Simulation summary

1. Zr2HfTiO8 (Immm, #71): DFT (PBEsol) volume per atom 12.0 Å3/atom
2. Si7C6Ge (Imm2, #44), In_Si (site 3 of 4), doped with 7.14% indium: DFT (PBE) unit-cell parameter a 3.163 Å, lattice constant b 23.00 Å, lattice constant c 4.629 Å, ⟨d_NN⟩ (dopant site, 4-fold coordination) 2.199 Å, volumetric strain based on volume per atom 3.896 %